Simulation summary

r²SCAN run on InGaZnO4 in a low-density amorphous state at 5.53 g/cm³, O atom (bonded to 1 Ga and 2 Zn; to 1 Ga and 3 Zn without the defect; 2.96 Å from the defect) at interstitial H (charge -1; as a hydroxyl; nearest metals Ga at 2.3 Å, Zn at 2.4 Å, Zn at 2.7 Å, Ga at 2.8 Å and In at 2.9 Å) (remark: such values missed their lab check; a learned potential made the glass; metals trap two of the electrons, and in HSE06 such forms are almost never as stable as charge +1) finished: oxygen-17 quadrupolar coupling C_Q = 4.67 MHz, quadrupole asymmetry parameter η = 0.72